First-principles data

Q: What does GGA-PBEsol give for a substitutional Sb impurity at the Te site in Cd$_{3}$HgSe$_{2}$Te$_{2}$ (space group Amm2) (1 in 8)?
A: The substitution energy E$_{sub}$ is 1.38 eV.